Simulation summary

| formula | symmetry | system | functional | remark | result |
|---|---|---|---|---|---|
| wurtzite GaN | P6_3mc, No. 186 | Pd_Ga defect, charge -1, spin 1, about Cs symmetry, nucleus: Ga with 4 N at 1.91 to 1.95 Å, 3.19 Å from the atom with the most spin | DD-PBE0 on HSE06 geometries | the isotropic part lacks core polarization | isotropic hf interaction constant a of ⁶⁹Ga -9.48 MHz; ⁶⁹Ga anisotropic hyperfine parameter b (A∥ = a + 2b) 0.97 MHz |
| monoclinic HfO2 | P2_1/c, No. 14 | nearest-neighbor V_O–V_Hf pair, at the O site with 3 Hf neighbors (average distance 2.08 Å), spin moment 1 μB in the -1 charge state and 0 μB in the -2 charge state | DD-r²SCAN | one charge is never the lowest (negative U); such values missed their lab check | ΔE_rel at q = -1, initial geometry q = -2 1.47 eV; dimensionless Huang–Rhys coupling constant S for the defect relaxing in charge state -1 from its charge -2 geometry 43; effective phonon energy at charge -1, -1/-2 configuration coordinate 30 meV; ΔE_rel at q = -2, initial geometry q = -1 1.72 eV; dimensionless Huang–Rhys coupling constant S for the defect relaxing in charge state -2 from its charge -1 geometry 47; effective phonon energy at charge -2, -1/-2 configuration coordinate 33 meV |